[DFT-r2SCAN] Al₄HfTi₂(101) surface (I4/mmm, #139), 16.6 Å film: average DOS within approximately ±0.2 eV of the Fermi level = 0.790 states/eV per atom
[DFT-r2SCAN] Al₃Co₂Ni (P3m1, #156), neutral vacant nickel site (VNi), 54-atom cell, from the pure elements (remark: doubtful: the cells may differ in a second way, such as a distortion that only some of them made, so their differences needn't come from the stated change): energy of formation = 1.2 eV